Computed values

## Zn4Pd5Ta (P4/mmm), (110) slab, 8.0-Å-thick slab
vdW-DF2 results
near-Fermi-level density of states (DOS, window half-width ≈ 0.2 eV): 0.533 states/eV per atom

## Cr2Zr3N5 (C2/m), (100) slab, 4.4-Å-thick slab
HSE12s results
near-Fermi-level density of states (DOS, window half-width ≈ 0.2 eV): 0.199 states/eV per atom
spin polarisation in the vicinity of the Fermi level: -78.87 %
largest on-site spin moment: 2.547 Bohr magnetons

## Ni6GeTe2 (I4mm), (100) slab, 3.7-Å-thick slab
HSE06 hybrid DFT results
near-Fermi-level density of states (DOS, window half-width ≈ 0.2 eV): 0.409 states/eV per atom

## Ga3Ba (P63/mmc), (10-11) slab, 10.9-Å-thick slab
r2SCAN+D3(BJ) results
near-Fermi-level density of states (DOS, window half-width ≈ 0.2 eV): 0.435 states/eV per atom

## Sn3Pd2RuMg3 (P-62m), (10-10) slab, 6.6-Å-thick slab
r2SCAN+SOC results
near-Fermi-level density of states (DOS, window half-width ≈ 0.2 eV): 0.552 states/eV per atom

## WPt3 (P63/mmc), (0001) surface, 9.2 Å film
DFT-LDA results
near-Fermi-level density of states (DOS, window half-width ≈ 0.2 eV): 0.595 states/eV per atom

## TaVMoC2 (R3m), (11-20) surface, 4.5 Å film
optB88-vdW results
near-Fermi-level density of states (DOS, window half-width ≈ 0.2 eV): 0.684 states/eV per atom

## CoFe3Mn (Imm2), (010) slab, 3.5-Å-thick slab
HSE06 hybrid DFT results
near-Fermi-level density of states (DOS, window half-width ≈ 0.2 eV): 0.198 states/eV per atom
spin polarisation in the vicinity of the Fermi level: 38.05 %

## AlAg2 (C2/c), (100) slab, 10.6-Å-thick slab
r2SCAN meta-GGA results
near-Fermi-level density of states (DOS, window half-width ≈ 0.2 eV): 0.213 states/eV per atom

## OsYBa2O6 (Fm-3m), (110) slab, 8.8-Å-thick slab
HSE06 hybrid DFT results
remark: not the ground state
near-Fermi-level density of states (DOS, window half-width ≈ 0.2 eV): 0.181 states/eV per atom
spin polarisation in the vicinity of the Fermi level: 47.97 %
largest on-site spin moment: 1.291 Bohr magnetons

## TaPt3Ni (C2/c), (001) surface, 6.7 Å film
DFT (PBEsol) results
near-Fermi-level density of states (DOS, window half-width ≈ 0.2 eV): 0.935 states/eV per atom

## Nb5Ta4 (I4/mmm), (100) slab, 9.8-Å-thick slab
DFT (PBEsol) results
near-Fermi-level density of states (DOS, window half-width ≈ 0.2 eV): 0.846 states/eV per atom